Computed values

Crystal & Space group & System & Functional & E_surf [J/m^2] \\
\hline
Zr3TlO & Cmcm & (131) surface & r²SCAN & 1.52 \\